Simulation summary

At the rev-vdW-DF2 level, SrIrGe3 (Fmm2) shows a calculated electronic band gap of 0.00 eV.
According to PET-OMAD-S (machine-learned potential), cobalt cyanamide (P6_3/mmc) has a lowest q = 0 optical phonon frequency ν_opt (minus sign if imaginary) of 83.07 cm^-1.